We ran DFT-r2SCAN on L10 PdZn (spin-orbit: if heavy) and found that its ρ$_{ph}$(300 K) along the most conductive axis is 2.66 μΩ cm, its ratio of the largest to the smallest principal resistivity is 1.87, its r2SCAN Ziman electron-phonon resistivity at 77 K, SOC-corrected where applicable is 0.71 μΩ cm, its r2SCAN phonon-limited temperature coefficient of resistivity α at 300 K with any correction for spin-orbit coupling is 0.352 % per K, its Drude relaxation time at 300 K (r2SCAN, with any spin-orbit correction) is 23.0 fs and its plasma frequency ω$_p$ (r²SCAN, with any spin-orbit correction) is 7.43 eV.
When Ni$_5$Si$_3$ (C2/c, no. 15) is calculated with DFT-r2SCAN, the E$_{form}$ is -0.49 eV/atom.
When Ga4SnO8 (C2/m) is calculated with AMSET without the carriers' screening of phonons (r2SCAN's bands fitted to HSE06's, with spin-orbit coupling), the electron mobility at 900 K (AMSET) is 17 cm²/Vs, the (S²σ)_max (n-type, T = 900 K, AMSET) is 2.5 μW/(cm K²), the Seebeck coefficient calculated with AMSET at 900 K and an electron concentration of 10¹⁹ cm⁻³ is -263 μV/K, the maximum figure of merit zT under electron doping at 900 K using an assumed lattice thermal conductivity is 0.18, the μ$_e$ (AMSET, 900 K, second-best axis) is 17 cm²/Vs and the 1/τ$_{POP}$ (electrons, pure crystal, 900 K) is 338.1 per ps.
When Ti$_2$PoO$_6$ (P$\bar{1}$, no. 2) is calculated with DFT-HSE06, the calculated minimum direct band gap is 3.98 eV, the calculated band gap in the presence of spin-orbit coupling is 3.27 eV, the density is 5.99 g/cc and the decomposition energy (negative if stable) is -9 meV per atom.
We ran r2SCAN+rVV10 on Cu$_6$HfTaTe$_7$I (R3m, no. 160) (temperature: 300) and found that its c-axis κ$_{lat}$ at 300 K from first-principles Boltzmann transport (r²SCAN) is 1.86 W/mK.
When TlIn3S3 (Pnnm) (temperature: 600, bands: hse06, carriers: electrons, doping: 19) is calculated with phonons at Γ and the response to a field (r2SCAN), the ε$_s$ (AMSET input) is 19.1 and the effective polar phonon energy is 22 meV.
We ran DFT-r2SCAN on Cs$_2$YBiTe (Pbcm, no. 57) and found that its net magnetic moment μ is 0.00 μB/atom.
When HgZnSi$_2$As$_4$ (I$\bar{4}$, no. 82) is calculated with HSEsol, of the electrons alone, at long wavelengths, the birefringence is 0.024 and the index of refraction (n) is 3.433.
We ran r2SCAN+rVV10 on ZnCo$_2$Se$_4$ (C2/m, no. 12) and found that its K$_0$ is 81 GPa.
When Cd9Ga4Te11 (Pmm2) is calculated with r2SCAN+rVV10, the E$_{form}$ is -0.43 eV/atom.
We ran an index that was given by hand on Bi2O2Te (I4/mmm) (gap: HSE06, wavelength: 248, period: 100, width: 30, height: 150) (remark: with an index that was given by hand) and found that its wire-grid extinction ratio (ER) at λ = 248 nm is 53.5 dB, its transmission of the wire grid at 248 nm is 42 %, its n$_{film}$(248 nm) is 2.73 and its extinction coefficient κ of the film at a wavelength of 248 nm is 1.56.
We ran Boltzmann equation in the hybrid HSE06 on SnGe2O6 (P42/mnm) (temperature: 300, grain: 20) and found that its mean phonon thermal conductivity at 300 K from Boltzmann transport with the HSE06 hybrid functional is 24.61 W/mK, its κ$_L$ along the lowest-κ direction at 300 K (HSE06, BTE) is 22.68 W/mK, its lattice thermal conductivity anisotropy ratio κ$_{max}$/κ$_{min}$ at 300 K (BTE, HSE06) is 1.25, its HSE06 mean relative line width of the phonon modes at 300 K from the Peierls-Boltzmann equation is 1.01 %, its relative weight of the Wigner coherence term in κ$_{lat}$ at 300 K (BTE with the HSE06 hybrid functional) is 2.03 % and its average lattice thermal conductivity at 300 K for a grain size of 20 nm (HSE06) is 8 W/mK.
We ran DFT-PBEsol on Li$_5$Ge$_4$ (Amm2, no. 38) (wavelength: 633, thickness: 10) and found that its CIELAB yellow-blue coordinate b* is -2, its chroma C* is 2, its solar absorptance of a flat surface is 26 %, its T$_{vis}$ (daylight, 10 nm thick film) is 39 %, its spectral width of the hyperbolic region is 0.55 eV and its polarization-dependent reflectance difference (633 nm) is 57 points.
We ran r2SCAN+U on MoO(SO$_4$) (P4/n, no. 85) and found that its mean atomic volume is 11.5 Å3/atom.
When Ba$_4$Pb$_3$Ti$_4$Nb$_4$O$_{24}$ (P$\bar{4}$2m, no. 111) is calculated with DFT-r2SCAN, the net magnetic moment μ is 0.00 μB/atom.
When GaCrF$_6$ (R32, no. 155) is calculated with r2SCAN+U, the K$_0$ is 43 GPa.